Compound	Space group	Case	Method	Remark	Total hafnium spin population [electrons]	Total oxygen spin population [electrons]	Total phosphorus spin population [electrons]
monoclinic HfO2	P21/c, monoclinic	P incorporated on the O sublattice, q = 0, S = 1/2, 3-fold coordinated O site with a mean Hf–O distance of 2.08 Å, approximate C1 symmetry	DD-PBE0 on HSE06 geometries	this charge is never the stable one	0.09	0.29	0.62